DFT results

Task: estimate the G₀W₀@r2SCAN result for Sr2BeSi2O7 (P-421m).
Answer: theoretical difference between the direct and fundamental G0W0 band gaps without excitonic effects 0.22 eV